Computed values

formula	symmetry	system	method	remark	result
Cu6CaO8	Fm-3m	N at the O position, 1 in 32	r2SCAN meta-GGA	-	D(E) averaged from about 0.4 eV below to about 0.4 eV above EF 0.445 states/eV per atom
K3HWOS4	Pmn2_1	I at the S position (site 2 of 3), 1 in 16	HSE06 hybrid DFT	-	unit-cell edge length a 9.739 Å; b 6.570 Å; cell length c 8.314 Å; ⟨dNN⟩ at the dopant site 2.787 Å; change in average atomic volume 2.831 %
Zn3CaGe2	C2/m	(100) slab, 14.4 Å film	r2SCAN meta-GGA	-	γ_surf 0.92 J m⁻²
ZrNiSi	P63mc	(11-20) surface, 6.0 Å film	HSE06 hybrid DFT	doubtful: the cells may differ in a second way, such as a distortion that only some of them made, so their differences needn't come from the stated change	D(E) averaged from about 0.2 eV below to about 0.2 eV above EF 0.438 states/eV per atom
ZrIr2In	I4/mmm	(100) surface, 6.4 Å film	v2-sregTM	-	work function Φ 4.25 eV
InYAl2N4	P3m1	Ti substituting for Al (site 1 of 2), under +3% of biaxial strain in the (0001) plane (on the ordered crystal's own axes), 1 in 8	HSE06 hybrid DFT	doubtful	net μ_spin per cell 0.500 μ_B; maximum local spin moment 0.392 μ_B
Ta2W9Mo	P-3m1	-	EAM (force field)	-	softest optical mode frequency at q = 0 (negative if unstable) 79.00 cm^-1
Ir2Mg	P6_3/mmc	(10-10) slab, 4.5 Å film	r2SCAN meta-GGA	-	work function Φ 4.25 eV
Ga4InNAs4	R3m	neutral vacancy on the As sublattice (site 4 of 4), 40-atom cell, from the pure elements	DFT (PBEsol)	-	E_f 2.77 eV
Cu3Au-type Ir3V	-	Mg at the vanadium position, 1 in 8	r2SCAN meta-GGA	-	unit-cell edge length a 3.816 Å; average distance from the dopant site to its 12 nearest neighbors 2.747 Å; change in average atomic volume 0.500 %
sphalerite-type CdSe	-	Au at the Cd position, 1 in 16	DFT-LDA	-	calculated HOMO-LUMO gap 0.000 eV
Nb2CSb	R-3m	(11-20) surface, 6.5 Å film	DFT (PBEsol)	-	γ_surf 2.11 J m⁻²